Simulation summary

orthorhombic RbNaMgP2O7 (Cmc21), hole transport; HSE06 with spin–orbit coupling; thermoelectric power at 300 K and a carrier density of 1e+18 cm⁻³: 745 μV/K; thermoelectric power at 300 K and a carrier density of 1e+19 cm⁻³: 546 μV/K; thermoelectric power at 300 K and a carrier density of 1e+20 cm⁻³: 347 μV/K; thermoelectric power at 300 K and a carrier density of 1e+21 cm⁻³: 141 μV/K
monoclinic Cr2(PO4)(P2O7) (C2/c); r2SCAN+U; first moment of the normalized chromium partial phonon density of states: 322 1/cm; first moment of the normalized phosphorus partial phonon density of states: 615 1/cm; first moment of the normalized oxygen partial phonon density of states: 519 1/cm
tetragonal BaFe2Se4 (I4/m); r2SCAN; ΔE_hull: 14 meV/atom; cohesive energy per atom: 4.09 eV/atom; D_calc: 5.14 g/cm3
monoclinic Cu3(TeO3)2Br2 (C2/m); r2SCAN+rVV10; formation enthalpy: -0.86 eV/atom
trigonal SrAg2Se2 (P-3m1); HSE06 with spin–orbit coupling; undoped electrical conductivity over relaxation time at 900 K: 0.00080 ×10¹⁸ per Ω m s
trigonal ZnHfN2 (P3m1), n-type carriers; r2SCAN with spin–orbit coupling; thermoelectric power at 300 K and a carrier density of 1e+18 cm⁻³: -732 μV/K; thermoelectric power at 300 K and a carrier density of 1e+19 cm⁻³: -534 μV/K; thermoelectric power at 300 K and a carrier density of 1e+20 cm⁻³: -337 μV/K; thermoelectric power at 300 K and a carrier density of 1e+21 cm⁻³: -147 μV/K
BiPtSe (P213); r2SCAN; SC transition temperature (mu star = 0.10): 1.1 K; SC transition temperature (mu star = 0.16): 0.27 K
monoclinic LiSr3IrO6 (C2/c); r2SCAN; computed electronic band gap: 0.37 eV